Calculated properties

Compound; Space group; Case; measured; Method; Remark; Result
Y₅Si₃; I4/mcm; -; -; r2SCAN meta-GGA; -; electronic density of states near the Fermi level (within about 0.4 eV) 0.998 states/eV per atom
UPS; P4/nmm; -; ordered moment = 1.6 μB (ZrSiS type, for U); r2SCAN meta-GGA; -; "electronic density of states near the Fermi level (within about 0.4 eV) 0.895 states/eV per atom; DOS spin polarization near E_F 73.74 %; max. atomic spin moment m_s 2.206 Bohr magnetons"
Pd12CuSn3; P4/mmm; Ga substituting for Sn (site 1 of 2), 1 in 6; -; DFT (PBEsol); -; electronic density of states near the Fermi level (within about 0.4 eV) 0.754 states/eV per atom
Al₁₁RhCa; P-1; point defect Cᵢ×, 26-atom supercell; -; HSE06 hybrid DFT; -; electronic density of states near the Fermi level (within about 0.4 eV) 0.299 states/eV per atom
NbZr₂Hf₂S₁₀; P-3m1; point defect Nbᵢ×, 45-atom supercell; -; SG4; -; electronic density of states near the Fermi level (within about 0.4 eV) 0.368 states/eV per atom
IrMn₃; Pm-3m; point defect Mn_{Ir}×, 32-atom supercell; -; r2SCAN meta-GGA; -; "electronic density of states near the Fermi level (within about 0.4 eV) 0.888 states/eV per atom; DOS spin polarization near E_F -28.06 %; total magnetization of the cell 103.4 Bohr magnetons; max. atomic spin moment m_s 4.064 Bohr magnetons"
NiZrSi; Pnma; point defect V_{Si}×, 24-atom supercell; -; r2SCAN meta-GGA; -; electronic density of states near the Fermi level (within about 0.4 eV) 0.548 states/eV per atom
In₂ZnMg₅; C2/m; point defect Pb_{In}, sublattice concentration 1/8; -; DFT-LDA; -; electronic density of states near the Fermi level (within about 0.4 eV) 0.368 states/eV per atom
CuNiRu; P3m1; -; -; v2-sregTM; -; electronic density of states near the Fermi level (within about 0.4 eV) 1.176 states/eV per atom
ZrWMo2S8; P-6m2; -; -; r2SCAN+D3(BJ); doubtful: the cell's symmetry or starting geometry may have kept it from a lower structure; electronic density of states near the Fermi level (within about 0.4 eV) 0.138 states/eV per atom
Ga₆Fe₆Mn; Immm; -; -; r2SCAN meta-GGA; -; "electronic density of states near the Fermi level (within about 0.4 eV) 0.397 states/eV per atom; DOS spin polarization near E_F -11.04 %; max. atomic spin moment m_s 3.846 Bohr magnetons"
TiLaO₃; R-3c; point defect F_{O}, sublattice concentration 1/18; -; r2SCAN+D3(BJ); -; electronic density of states near the Fermi level (within about 0.4 eV) 0.553 states/eV per atom